DFT (LDA) predicts that orthorhombic InTi3 (space group Pmmn) has a calculated band gap of 0.00 eV.